formula  symmetry  theory  result
Pt2CuSn4  R-3m  DFT (r2SCAN)  reflectance (450 nm) 63 %; reflectance (550 nm) 55 %; reflectance (633 nm) 61 %; reflectance (650 nm) 63 %
GeMg2Ni2  Immm  DFT (r2SCAN)  elastic constant (C11) 217 GPa; elastic constant (C12) 84.7 GPa; elastic constant (C13) 59.4 GPa; elastic constant (C22) 215 GPa; elastic constant (C23) 37.6 GPa; elastic constant (C33) 131 GPa
Ag4Mg6Y  P-6m2  DFT (r2SCAN)  plasma frequency 5.33 eV; rms Fermi velocity 6.90 ×10⁵ m/s; resistivity times mean free path 13.2 ×10⁻¹⁶ Ω m²; lowest plasma frequency 4.69 eV; highest plasma frequency 6.43 eV; resistivity times mean free path along best axis 9.47 ×10⁻¹⁶ Ω m²
La3N6Th2U  C2/m  DFT (r2SCAN)  states at the Fermi level per eV per atom of its element (N 2p) 0.026
Al6Zn7  R-3m  DFT (r2SCAN)  absorption of a small sphere in water (400 to 700 nm) 2.8 μm²/μm³; absorption of a small sphere in water (700 to 1350 nm) 0.79 μm²/μm³
NaGd(SO4)2·H2O  P3221  DFT (r2SCAN)  formation energy -2.00 eV/atom
C9H10N2  P21  hybrid DFT (HSE06)  calculated band gap 4.96 eV
CuNbPd4  C2/m  DFT (r2SCAN)  shear modulus 63.5 GPa; Young's modulus 171 GPa; Poisson ratio 0.35; density 10.9 g/cm³; hydrostatic bulk modulus 188 GPa; universal anisotropy index 1.5
InP2Se6Tl  P-1  r2SCAN+rVV10  distance to the next valence band 0.06 eV
Ca3In4Y  P4/mmm  DFT (r2SCAN)  colour CIELAB (L*) 83; colour CIELAB (a*) -3; colour CIELAB (b*) 1; colour CIELAB (C*) 3
Ba4InIrO8  Cmmm  hybrid DFT (HSE06)  calculated least direct gap 1.67 eV
Ba2NiO6Ta  Fm-3m  r2SCAN+U  field gradient Vzz (Ba) 0.00 ×10²¹ V/m²; field gradient Vzz (Ni) -0.01 ×10²¹ V/m²; field gradient Vzz (Ta) -0.02 ×10²¹ V/m²; field gradient Vzz (O) 7.63 ×10²¹ V/m²; field gradient's asymmetry (O) 0.00; quadrupole coupling size (O) 4.72 MHz
Au2HfPd6  C2/m  DFT (r2SCAN)  states at the Fermi level 0.33 per eV per atom
NiSbO2Cl  P21/m  r2SCAN+U+rVV10  mean spins with what they induce (Ni) 2 μB
Ag2ScZn10  Fmmm  DFT (r2SCAN)  mean Bader charge (Sc) 1.54 e; mean Bader charge (Ag) -0.44 e; mean Bader charge (Zn) -0.07 e
Co2HfPd  P4/mmm  DFT (r2SCAN)  states at Fermi level with spin-orbit coupling 0.50 per eV per atom
MoN2Ti  Pmmn  DFT (r2SCAN)  shear modulus 216 GPa; Young's modulus 532 GPa; Poisson ratio 0.23; density 7.39 g/cm³; hydrostatic bulk modulus 331 GPa; universal anisotropy index 0.05
B2Ni3O6  Pnnm  r2SCAN+U  mean Bader charge (Ni) 1.37 e; mean Bader charge (B) 2.41 e; mean Bader charge (O) -1.49 e
AlAuPt2  P4/mmm  DFT (r2SCAN)  volume 15.3 Å³/atom
Cl3SU  Imma  r2SCAN+rVV10  mean Bader charge (U) 2.36 e; mean Bader charge (S) -0.75 e; mean Bader charge (Cl) -0.54 e
CuFeCm2O6  P21/c  r2SCAN+U  mean Bader charge (Cu) 1.35 e; mean Bader charge (Fe) 1.89 e; mean Bader charge (Cm) 2.14 e; mean Bader charge (O) -1.25 e
HLiO8P2V  P21  r2SCAN+U  electron density of states mass 2.4 m_e; effective density of conduction states at 300 K 9.2e+19 per cm³; distance to the next conduction band of its spin 0.16 eV; distance to the conduction bottom of the other spin 0.84 eV; hole mass 8.2 m_e; hole density of states mass 5.5 m_e
ZrFe4Pt  F-43m  DFT (r2SCAN)  field gradient Vzz (Zr) 0.00 ×10²¹ V/m²; field gradient Vzz (Fe) -5.93 ×10²¹ V/m²; field gradient's asymmetry (Fe) 0.00; field gradient Vzz (Pt) 0.00 ×10²¹ V/m²
L-FMg2N  -  GW (G0W0@r2SCAN)  calculated least direct gap 4.73 eV; quasiparticle weight at valence top 0.78; quasiparticle weight at conduction bottom 0.84